First-principles data

HSE06 run on HfMoGe [Pnma], (100) surface, 13.9 Å film (remark: doubtful: it includes the strain energy of another functional's geometry) finished: surface energy = 2.95 J/m²
HSE06 run on tetragonal V2In(110) surface [I4/mmm], film thickness 11.2 Å (remark: doubtful: it includes the strain energy of another functional's geometry) finished: surface energy = 2.02 J/m²
r2SCAN+SOC run on monoclinic Ru2Rh3Pt4(100) surface [C2/m], film thickness 5.5 Å (remark: doubtful: it includes the strain energy of another functional's geometry) finished: surface energy = 2.85 J/m²
HSE06 run on monoclinic AlNbO4(110) surface [C2/m], film thickness 10.7 Å finished: surface energy = 0.90 J/m²
PET-OMAD-S (machine-learned potential) run on trigonal BaSr(10-10) surface [P-3m1], film thickness 14.7 Å finished: surface energy = 0.26 J/m²
HISS run on tetragonal Mg4Ag5Bi(110) surface [P4/mmm], film thickness 4.8 Å (remark: doubtful: it includes the strain energy of another functional's geometry) finished: surface energy = 0.68 J/m²
MS-B86bl run on Pd4AuZn5 [P4/mmm], (110) surface, 8.1 Å film (remark: doubtful: it includes the strain energy of another functional's geometry) finished: surface energy = 1.34 J/m²
PET-OMat-S (machine-learned potential) run on tetragonal Sc4Ni5Zn(110) surface [P4/mmm], film thickness 8.8 Å finished: surface energy = 1.17 J/m²
AM05 run on monoclinic Ti8C2N(001) surface [C2/m], film thickness 13.4 Å (remark: doubtful: it includes the strain energy of another functional's geometry) finished: surface energy = 2.08 J/m²
optPBE-vdW run on tetragonal CaTaIr(101) surface [P4/nmm], film thickness 11.2 Å (remark: doubtful: it includes the strain energy of another functional's geometry) finished: surface energy = 1.61 J/m²
r2SCAN run on trigonal LaNiO6I(11-20) surface [P312], film thickness 10.4 Å finished: surface energy = 1.19 J/m²
PBEsol run on tetragonal TiAl8(001) surface [I4/mmm], film thickness 5.8 Å finished: surface energy = 1.36 J/m²
r2SCAN run on hexagonal V2ZnN(10-10) surface [P63/mmc], film thickness 5.0 Å finished: surface energy = 2.34 J/m²
HSE03 run on tetragonal Zr2NbBi(110) surface [P4/mmm], film thickness 10.4 Å (remark: doubtful: it includes the strain energy of another functional's geometry) finished: surface energy = 1.35 J/m²
r2SCAN run on wolframite-type ScNbO4 [P2/c], (010) surface, 11.3 Å film (remark: doubtful: the cells may differ in a second way, such as a distortion that only some of them made, so their differences needn't come from the stated change) finished: surface energy = 0.96 J/m²
PBEsol run on hexagonal Mg5Cu(10-10) surface [P-62m], film thickness 13.8 Å finished: surface energy = 0.88 J/m²
PET-OMAD-S (machine-learned potential) run on tetragonal Ti5AlSb2(101) surface [I4/mcm], film thickness 9.2 Å finished: surface energy = 1.63 J/m²
HISS+SOC run on HgBi2 [P-3m1], (10-10) surface, 15.6 Å film (remark: doubtful: it includes the strain energy of another functional's geometry) finished: surface energy = 0.30 J/m²
SevenNet-l3i5 (machine-learned potential) run on orthorhombic Fe2HfSi2(010) surface [Pbcm], film thickness 13.9 Å finished: surface energy = 2.28 J/m²
HSE06 run on monoclinic TiPt2Zn2(001) surface [C2/m], film thickness 4.4 Å (remark: doubtful: it includes the strain energy of another functional's geometry) finished: surface energy = 1.38 J/m²
MEAM (force field) run on Zr5Ag [P4/mmm], (101) surface, 6.1 Å film finished: surface energy = 2.13 J/m²
r2SCAN run on orthorhombic Co7Cu(100) surface [Imm2], film thickness 4.9 Å finished: surface energy = 2.44 J/m²
MS0 run on tetragonal ZrWO4(110) surface [I41/amd], film thickness 3.5 Å (remark: doubtful: it includes the strain energy of another functional's geometry) finished: surface energy = 0.77 J/m²
r2SCAN run on tetragonal TiTaCu(100) surface [P4/nmm], film thickness 6.4 Å finished: surface energy = 2.40 J/m²